{"formula": "2H-AgNiO2", "sg": "P63/mmc", "xc": "r2SCAN+U", "unscreened plasma frequency [eV]": 3.10, "root-mean-square Fermi velocity [×10⁵ m/s]": 3.59, "ρ·λ [×10⁻¹⁶ Ω m²]": 19.2, "ħω_p,min [eV]": 2.47, "highest plasma frequency ωp in any direction [eV]": 3.37, "best-axis ρλ [×10⁻¹⁶ Ω m²]": 16.3}
{"formula": "ZrRhSn", "sg": "P-62c", "xc": "DFT-r2SCAN", "unscreened plasma frequency [eV]": 1.98, "root-mean-square Fermi velocity [×10⁵ m/s]": 2.67, "ρ·λ [×10⁻¹⁶ Ω m²]": 35.4, "ħω_p,min [eV]": 1.04, "highest plasma frequency ωp in any direction [eV]": 3.09, "best-axis ρλ [×10⁻¹⁶ Ω m²]": 15.3}
{"formula": "CaRhZnSi2", "sg": "I-4m2", "xc": "DFT-r2SCAN", "unscreened plasma frequency [eV]": 4.68, "root-mean-square Fermi velocity [×10⁵ m/s]": 5.28, "ρ·λ [×10⁻¹⁶ Ω m²]": 12.7, "ħω_p,min [eV]": 4.51, "highest plasma frequency ωp in any direction [eV]": 4.77, "best-axis ρλ [×10⁻¹⁶ Ω m²]": 12.3}
{"formula": "Ba2Pd6BiAs", "sg": "R-3m", "xc": "DFT-r2SCAN", "unscreened plasma frequency [eV]": 2.71, "root-mean-square Fermi velocity [×10⁵ m/s]": 3.46, "ρ·λ [×10⁻¹⁶ Ω m²]": 25.4, "ħω_p,min [eV]": 2.20, "highest plasma frequency ωp in any direction [eV]": 2.93, "best-axis ρλ [×10⁻¹⁶ Ω m²]": 22.5}
{"formula": "TaNb2Ir", "sg": "P42/mmc", "xc": "DFT-r2SCAN", "unscreened plasma frequency [eV]": 4.04, "root-mean-square Fermi velocity [×10⁵ m/s]": 4.86, "ρ·λ [×10⁻¹⁶ Ω m²]": 15.4, "ħω_p,min [eV]": 4.03, "highest plasma frequency ωp in any direction [eV]": 4.05, "best-axis ρλ [×10⁻¹⁶ Ω m²]": 15.1}
{"formula": "La2GeSe", "sg": "P4/mmm", "xc": "r2SCAN+rVV10", "unscreened plasma frequency [eV]": 2.31, "root-mean-square Fermi velocity [×10⁵ m/s]": 5.10, "ρ·λ [×10⁻¹⁶ Ω m²]": 49.6, "ħω_p,min [eV]": 2.18, "highest plasma frequency ωp in any direction [eV]": 2.37, "best-axis ρλ [×10⁻¹⁶ Ω m²]": 49.0}
{"formula": "ZrIn3", "sg": "Pm-3m", "xc": "DFT-r2SCAN", "unscreened plasma frequency [eV]": 6.60, "root-mean-square Fermi velocity [×10⁵ m/s]": 8.96, "ρ·λ [×10⁻¹⁶ Ω m²]": 10.8}
{"formula": "SrMgCuZn2", "sg": "Imm2", "xc": "DFT-r2SCAN", "unscreened plasma frequency [eV]": 6.03, "root-mean-square Fermi velocity [×10⁵ m/s]": 7.37, "ρ·λ [×10⁻¹⁶ Ω m²]": 10.7, "ħω_p,min [eV]": 5.72, "highest plasma frequency ωp in any direction [eV]": 6.24, "best-axis ρλ [×10⁻¹⁶ Ω m²]": 9.70}
{"formula": "BaSrCa2Cu", "sg": "P4/mmm", "xc": "DFT-r2SCAN", "unscreened plasma frequency [eV]": 2.72, "root-mean-square Fermi velocity [×10⁵ m/s]": 4.13, "ρ·λ [×10⁻¹⁶ Ω m²]": 29.1, "ħω_p,min [eV]": 2.66, "highest plasma frequency ωp in any direction [eV]": 2.75, "best-axis ρλ [×10⁻¹⁶ Ω m²]": 28.9}
{"formula": "Ti5Fe3", "sg": "P4/mmm", "xc": "DFT-r2SCAN", "unscreened plasma frequency [eV]": 3.39, "root-mean-square Fermi velocity [×10⁵ m/s]": 2.94, "ρ·λ [×10⁻¹⁶ Ω m²]": 13.4, "ħω_p,min [eV]": 2.30, "highest plasma frequency ωp in any direction [eV]": 3.82, "best-axis ρλ [×10⁻¹⁶ Ω m²]": 10.6}
{"formula": "LaMgZn2Ge2", "sg": "P-3m1", "xc": "DFT-r2SCAN", "unscreened plasma frequency [eV]": 5.23, "root-mean-square Fermi velocity [×10⁵ m/s]": 8.60, "ρ·λ [×10⁻¹⁶ Ω m²]": 16.1, "ħω_p,min [eV]": 3.28, "highest plasma frequency ωp in any direction [eV]": 5.97, "best-axis ρλ [×10⁻¹⁶ Ω m²]": 12.6}
{"formula": "Sr2Rh2Cu", "sg": "Immm", "xc": "DFT-r2SCAN", "unscreened plasma frequency [eV]": 3.23, "root-mean-square Fermi velocity [×10⁵ m/s]": 4.63, "ρ·λ [×10⁻¹⁶ Ω m²]": 25.2, "ħω_p,min [eV]": 1.91, "highest plasma frequency ωp in any direction [eV]": 4.79, "best-axis ρλ [×10⁻¹⁶ Ω m²]": 12.8}